DFT results

- monoclinic Ga2O3, Li-S pair (Li(Ga)–S(O)), charge +1, spin 1/2, on the Ga site with 4 O at a mean 1.84 Å and the O site with 3 Ga at a mean 1.91 Å, about C1 symmetry: r2SCAN on HSE06 geometries (remark: this charge is never the stable one) integrated spin density summed over all Ga sites 0.02 electrons, integrated spin density summed over all Li sites 0.00 electrons, integrated spin density summed over all O sites 0.36 electrons, integrated spin density summed over all S sites 0.63 electrons
- indium gallium zinc oxide InGaZnO4 in P2/m, #10, W-Zn pair (W(In)–Zn(Ga)), Ga and Zn ordered in rows, charge +1, spin 1/2, on the In site with 6 O at a mean 2.19 Å, about C1 symmetry: r2SCAN on HSE06 geometries integrated spin density summed over all Ga sites 0.01 electrons, integrated spin density summed over all In sites 0.04 electrons, integrated spin density summed over all O sites 0.20 electrons, integrated spin density summed over all W sites 0.74 electrons, integrated spin density summed over all Zn sites 0.01 electrons
- wurtzite GaN in P63mc, Ge on Ga's site next to Mn on Ga's site, charge +1, spin 2, about C1 symmetry: HSE06 hybrid DFT integrated spin density summed over all Ga sites 0.09 electrons, integrated spin density summed over all Ge sites 0.01 electrons, integrated spin density summed over all Mn sites 3.84 electrons, integrated spin density summed over all N sites 0.07 electrons
- m-ZrO2, Ga-vacancy pair (Ga(Zr)–V(O)), charge -2, spin 1/2, on the O site with 3 Zr at a mean 2.09 Å, about C1 symmetry: PBEsol on HSE06 geometries integrated spin density summed over all Ga sites 0.06 electrons, integrated spin density summed over all O sites 0.30 electrons, integrated spin density summed over all Zr sites 0.64 electrons